Simulation summary

The reaction Cl* + SiH3* → SiH3Cl (ligand's removal by a reducing agent's fragment; following SiH3Cl → SiH3* + Cl*; the grafted Si is bonded to three Cu of the surface) on adsorbate-free Cu(111) (0.88 nm² cell) was studied in r2SCAN+rVV10, where its zero-point energy correction to the activation energy equals 0.00 eV and its zero-point vibrational energy (ZPVE) correction to the reaction energy for forming the separated products equals 0.05 eV.
Within HSE06 hybrid DFT, S on O's site next to Sr on Hf's site in monoclinic HfO2 [P21/c] (charge +1, spin 1/2, on the O site with 3 Hf at a mean 2.08 Å, about C1 symmetry, nucleus: S with 2 O at 1.66 to 2.03 Å, 3 Hf at 2.49 to 3.31 Å and 1 Sr at 2.74 Å, part of the defect and with the most spin) (remark: this charge is never the stable one; the isotropic part lacks core polarization) is found to have an isotropic hyperfine parameter a for ³³S of 208 MHz and an anisotropic ³³S hyperfine parameter b (A∥ = a + 2b) of 51.7 MHz.
Within LAK on r2SCAN geometries, an O atom (bonded to 2 In, 1 Ga and 1 Zn; 3.02 Å from the defect) at interstitial H (charge -1; as a hydroxyl; nearest metals Zn at 2.5 Å, Zn at 2.5 Å, In at 2.7 Å, Ga at 2.7 Å and Zn at 3.2 Å) in amorphous In-Ga-Zn oxide (In:Ga:Zn = 2:1:3) (remark: such values missed their lab check; a learned potential made the glass; it may ionize in a larger cell; metals trap two of the electrons, and in HSE06 such forms are almost never as stable as charge +1) is found to have a nuclear quadrupole coupling constant C_Q of ¹⁷O of 2.82 MHz.
Within HSE06-D3(BJ)//r2SCAN+rVV10, the etch step (*Ge)SiBr3 + H2O(g) → *GeH + SiBr3(OH)(g) (H2O breaking the last Si-Ge back bond) on Ge(111), with one H on each top Ge atom (1.25 nm² cell) (remark: not checked against measurements) is found to have an E_ads = E(surface + reactant) − E(surface) − E(reactant) of -0.21 eV, a ΣE(isolated products) − ΣE(isolated reactants) of 0.06 eV, an adsorbed product complex energy with respect to the isolated reactants of -0.42 eV and a desorption energy of the gas-phase product of 0.48 eV.
Within DFT (PBEsol), Mo diffusion along the coincidence interface of Ru(0001) with Ta-terminated WC-type TaN(0001) (matched at 16:13 surface cells, rotated by 13.9°, TaN strained by 2.2% and 2.2%) (remark: the same calculation in r2SCAN missed its lab check; an idealized interface; metastable, as the host can rebuild around the defect) is found to have a total activation energy for diffusion along [2-1-10] of 4.41 eV, a total activation energy for diffusion along [01-10] of 4.41 eV, a minimum activation energy over directions, referenced to bulk diffusion of -1.14 eV and an activation energy of the triple product sδD_gb minus that of bulk diffusion (easiest direction) of -1.26 eV.
Within rev-vdW-DF2, the band of the antisymmetric Hf-Cl stretch of Cl bonded to Hf (one mode per cell) at the reacting site after the step Y-O-H* + HfCl4 → Y-O-HfCl3* + HCl (earlier: YCp3 binds at O-H and loses Cp as CpH, then H2O replaces the grafted group's Cp with OH, releasing CpH (twice)) on hydroxylated (101) face of α-cristobalite SiO2 with 4.9 OH nm⁻² present as single silanols (1.6 nm² cell) (remark: such values missed their lab check in r2SCAN+rVV10; one OH had gained or lost an atom beforehand, which the equation doesn't show; the product may have lower forms; less sure, as it couples to atoms that were held) is found to have a vibrational frequency in the harmonic approximation of 348 cm⁻¹.
AlAs (F-43m) with Te on 6.25% of the As sites (1.4×10²¹ cm⁻³) (periodic array of neutral dopants, at the undoped r2SCAN lattice, no spin-orbit coupling) was studied in LAK on r2SCAN geometries (remark: not checked against measurements), where its doping-induced valence band edge shift (aligned at the host cores) equals -0.092 eV, its retained spectral weight at the valence band maximum (VBM) equals 100 %, its Te-projected weight of the valence-band edge equals 5.9 %, its doping-induced conduction band edge shift (aligned at the host cores) equals -0.086 eV, its fraction of spectral weight preserved at the conduction band edge equals 99 % and its Te character of the CBM equals 4.6 %.
SiH2(NHtBu)2 adsorbed on 4H-SiC(0001), with one H on each top Si atom (coverage 0.64 per nm², intact) was studied in r2SCAN+rVV10, where its closest nonbonded H···H contact between adsorbate and surface equals 2.29 angstrom.